Computed values

amorphous mixed oxide of indium, gallium and zinc in the atomic proportions 1:3:2, Zn atom (bonded to 4 O at 1.94 to 2.04 Å), defect-free, quenched sample 8
functional: r2SCAN with semicore states
remark: such values missed their lab check; a learned potential made the glass
C_Q(⁶⁷Zn): 15.0 MHz